formula	space group	case	method	remark	result
La5Ir2Sn	Fmmm	Bi dopant on a Sn site (BiSn), site fraction 1/4	vdW-DF-cx	-	average DOS within approximately ±0.4 eV of the Fermi level 0.963 states/eV per atom
Mg4LaCu	P-62m	Sn dopant on a Mg site (SnMg) (next to 2 Cu, 2 La and 8 Mg), site fraction 1/24	DFT (PBEsol)	-	average DOS within approximately ±0.4 eV of the Fermi level 0.586 states/eV per atom
Sc2Co3Al	R-3m	-	BLYP	-	average DOS within approximately ±0.4 eV of the Fermi level 1.199 states/eV per atom
YZn2Ga2	I4/mmm	La dopant on an Y site (LaY), 20% La-doped	HSEsol	doubtful: differences from other cells or methods may come from unequal k-meshes, smearings or other settings	average DOS within approximately ±0.4 eV of the Fermi level 0.217 states/eV per atom
ordered Si1.5Ge0.5C	P1	Al dopant on a Si site (AlSi) (site 1 of 6), site fraction 1/12	DFT (r2SCAN)	-	average DOS within approximately ±0.4 eV of the Fermi level 0.092 states/eV per atom
TiRh5As	P4/mmm	-	vdW-DF3-opt2	-	average DOS within approximately ±0.4 eV of the Fermi level 0.821 states/eV per atom
TcBr3	Pmmn	W dopant on a Tc site (WTc), 25% W-doped	DFT (r2SCAN)	-	average DOS within approximately ±0.4 eV of the Fermi level 0.769 states/eV per atom
RuNi3Si8	Fmmm	As dopant on a Si site (AsSi), site fraction 1/16	DFT (PBEsol)	-	average DOS within approximately ±0.4 eV of the Fermi level 0.221 states/eV per atom
Ni2As	Fm-3m	Ga dopant on an As site (GaAs), 25% Ga-doped	hybrid DFT (HSE06)	-	average DOS within approximately ±0.4 eV of the Fermi level 0.538 states/eV per atom
Mg3PdAl	Pmmn	-	LAK	-	average DOS within approximately ±0.4 eV of the Fermi level 0.344 states/eV per atom
Zr2CN	P3m1	-	hybrid DFT (HSE06)	-	average DOS within approximately ±0.4 eV of the Fermi level 0.202 states/eV per atom
Mn2Fe5Co	I4/mmm	-	DFT (PBEsol)	-	average DOS within approximately ±0.4 eV of the Fermi level 1.211 states/eV per atom; spin polarization P close to the Fermi level 33.52 %; maximum atom-resolved spin moment 2.090 μB
BaLa2Se3	P-3m1	neutral Ba on the La site (BaLa), 24-site supercell	WC	-	average DOS within approximately ±0.4 eV of the Fermi level 0.404 states/eV per atom
ZrCo3Si2	P6/mmm	Sn dopant on a Si site (SnSi), site fraction 1/12	HISS	-	average DOS within approximately ±0.4 eV of the Fermi level 0.266 states/eV per atom
LaCoAl	Pbcm	Pd dopant on a Co site (PdCo), site fraction 1/8	hybrid DFT (HSE06)	doubtful: it relaxed to a cell whose proportions differ from the given one's by over 8%	average DOS within approximately ±0.4 eV of the Fermi level 0.395 states/eV per atom
Pt2AgSn4	R-3m	Al dopant on a Sn site (AlSn) (4-fold site), site fraction 1/16	DFT (PBEsol)	-	average DOS within approximately ±0.4 eV of the Fermi level 0.356 states/eV per atom
Nb2RuIr9	P4/mmm	neutral Nb vacancy (VNb), 48-site supercell	SG4	-	average DOS within approximately ±0.4 eV of the Fermi level 0.741 states/eV per atom
ordered LaAs0.8Sb0.2	C2/m	-	DFT (r2SCAN)	-	average DOS within approximately ±0.4 eV of the Fermi level 0.131 states/eV per atom
Ba8IrO2	P-1	neutral Ba vacancy (VBa) (9-fold site), 33-site supercell	DFT (PBEsol)	doubtful: the average over energy may be far from the value at the Fermi level itself, and can even change the other way	average DOS within approximately ±0.4 eV of the Fermi level 0.882 states/eV per atom
HfTaS2Se2	Cm	-	HSE06+D3(BJ)	-	average DOS within approximately ±0.4 eV of the Fermi level 0.240 states/eV per atom
In2S	P21/m	-	DFT (PBEsol)	-	average DOS within approximately ±0.4 eV of the Fermi level 0.259 states/eV per atom; Hill shear modulus 21.26 GPa; polycrystalline Young's modulus (Hill) 54.74 GPa; Hill-averaged Poisson ratio 0.288; longitudinal acoustic velocity (polycrystalline average) 3.428 km/s; transverse sound velocity vt of the polycrystalline aggregate 1.872 km/s
VNi5	C2/m	-	DFT (r2SCAN)	-	average DOS within approximately ±0.4 eV of the Fermi level 1.067 states/eV per atom
Pt9InSn2	P4/mmm	Au dopant on a Pt site (AuPt) (site 3 of 4), site fraction 1/36	DFT (PBEsol)	-	average DOS within approximately ±0.4 eV of the Fermi level 0.417 states/eV per atom
Sc4ZnN3	P63/mmc	Y substituting for Sc (6-fold site), 4.17% Y	hybrid DFT (HSE06)	-	average DOS within approximately ±0.4 eV of the Fermi level 0.279 states/eV per atom
Zr3CoSi3	C2/m	neutral Zr vacancy (VZr) (8-fold site), 42-site supercell	r²SCAN+SOC	-	average DOS within approximately ±0.4 eV of the Fermi level 0.533 states/eV per atom
Ba2MgPd4In3	C222	La substituting for Ba, 1 in 6	hybrid DFT (HSE06)	-	average DOS within approximately ±0.4 eV of the Fermi level 0.462 states/eV per atom
VCo3	Pm-3m	-	mBEEF	-	average DOS within approximately ±0.4 eV of the Fermi level 0.676 states/eV per atom
Pt7Cu	Fm-3m	Sn substituting for Cu, 1 in 4	optB88-vdW	doubtful	average DOS within approximately ±0.4 eV of the Fermi level 1.097 states/eV per atom
D019 Ti3Sn	P63/mmc	Cd substituting for Sn, 1 in 6	v2-sregTM	-	average DOS within approximately ±0.4 eV of the Fermi level 1.163 states/eV per atom
L12 TiPt3	Pm-3m	Mo dopant on a Ti site (MoTi), site fraction 1/8	r²SCAN-L	-	average DOS within approximately ±0.4 eV of the Fermi level 0.721 states/eV per atom; spin polarization P close to the Fermi level 20.75 %; cell spin magnetic moment 2.708 μB; maximum atom-resolved spin moment 1.597 μB
Pd12Ag3Cu	P4/mmm	-	r²SCAN+D3(BJ)-ATM	-	average DOS within approximately ±0.4 eV of the Fermi level 0.892 states/eV per atom
Ba3ScFe2O9	P-3m1	-	DFT (PBEsol)	-	average DOS within approximately ±0.4 eV of the Fermi level 0.320 states/eV per atom; spin polarization P close to the Fermi level -34.91 %; maximum atom-resolved spin moment 2.022 μB